DFT results

Al2CeEuO6 (P4/mmm, no. 123); PBE; density: 6.85 g/cm³; energy above competing phases: 23 meV/atom; cohesive energy: 6.30 eV/atom; states at Fermi level: 1.34 per eV per atom